DFT results

Compound; Space group; Theory; Calculated bandgap with any SOC correction, minus the depth of the electron polaron level [eV]
KVO3; Pbcm; derived from HSE06, and from the study of self-trapping (r²SCAN, with the carrier's self-interaction removed), with any spin-orbit correction; 2.98
LaTiClF6; Pnma; derived from HSE06, and from the study of self-trapping (r²SCAN, with the carrier's self-interaction removed), with any spin-orbit correction; 1.75
rhombohedral Lu3BiB4O12; R3; derived from HSE06, and from the study of self-trapping (r²SCAN, with the carrier's self-interaction removed), with any spin-orbit correction; 1.27
monoclinic BiTeOF7; P2_1; derived from HSE06, and from the study of self-trapping (r²SCAN+rVV10, with the carrier's self-interaction removed), with any spin-orbit correction; 0.94
rhombohedral TaLiTeO6; R3; derived from HSE06, and from the study of self-trapping (r²SCAN, with the carrier's self-interaction removed), with any spin-orbit correction; 2.89
orthorhombic hafnium tin oxide (Hf2SnO6); Pbcn; derived from HSE06, and from the study of self-trapping (r²SCAN, with the carrier's self-interaction removed), with any spin-orbit correction; 3.53